First-principles data

formula & symmetry & case & theory & result \\
\hline
tetragonal beryllia & P4_2/mnm, #136 & Rh(Be), 1 of 16 replaced & PBEsol & computed HOMO-LUMO gap 0.865 eV \\
orthorhombic manganese aluminum germanide & Pnma, #62 & neutral Mn(Ge), periodic cell with 24 atoms & r2SCAN & mean outward displacement of first-shell atoms from the defect site 0.008 Å; maximum displacement of a host atom from its unrelaxed position 0.135 Å \\